Calculated properties

Hf2Nb2CN3 (space group P4mm, #99) by PET-OMAD-S (machine-learned potential) => elastic constant C44 118.8 GPa, Poisson's ratio (Hill average) 0.244, longitudinal speed of sound in a polycrystal 6.483 km/s, transverse speed of sound in a polycrystal 3.774 km/s, elastic Debye temperature 558.0 K
SrNiSi2 (space group R-3m, #166) by MACE-MPA-0 (machine-learned potential) => elastic constant C44 49.07 GPa, Poisson's ratio (Hill average) 0.241, longitudinal speed of sound in a polycrystal 5.895 km/s, transverse speed of sound in a polycrystal 3.445 km/s, elastic Debye temperature 425.4 K
Ag2CuSbTe4 (space group I-42m, #121) by PET-OMAD-S (machine-learned potential) => elastic constant C44 11.41 GPa, Poisson's ratio (Hill average) 0.411, longitudinal speed of sound in a polycrystal 3.082 km/s, transverse speed of sound in a polycrystal 1.197 km/s, elastic Debye temperature 129.3 K
Ga3B2P5 (space group R3m) by PET-OMat-S (machine-learned potential) => elastic constant C44 56.61 GPa, Poisson's ratio (Hill average) 0.235, Vickers hardness (empirical estimate) 9.598 GPa, longitudinal speed of sound in a polycrystal 6.979 km/s, transverse speed of sound in a polycrystal 4.107 km/s, elastic Debye temperature 527.1 K
Ag3BiTe4 (space group I4/mmm, #139) by PET-OMat-S (machine-learned potential) => elastic constant C44 9.35 GPa, Poisson's ratio (Hill average) 0.348, longitudinal speed of sound in a polycrystal 3.105 km/s, transverse speed of sound in a polycrystal 1.498 km/s, elastic Debye temperature 165.6 K
Au4Ag (space group I4/mmm, #139) by EAM (force field) => elastic constant C44 44.78 GPa, Poisson's ratio (Hill average) 0.406, longitudinal speed of sound in a polycrystal 3.278 km/s, transverse speed of sound in a polycrystal 1.302 km/s, elastic Debye temperature 171.1 K
CaLa2Hg3 (space group P4/mmm, #123) by SevenNet-0 (machine-learned potential) => elastic constant C44 12.96 GPa, Poisson's ratio (Hill average) 0.395, longitudinal speed of sound in a polycrystal 2.527 km/s, transverse speed of sound in a polycrystal 1.054 km/s, elastic Debye temperature 115.1 K
Al5PBi2Sb2 (space group R3m, #160) by MACE-MPA-0 (machine-learned potential) => elastic constant C44 18.99 GPa, Poisson's ratio (Hill average) 0.331, longitudinal speed of sound in a polycrystal 4.150 km/s, transverse speed of sound in a polycrystal 2.084 km/s, elastic Debye temperature 226.5 K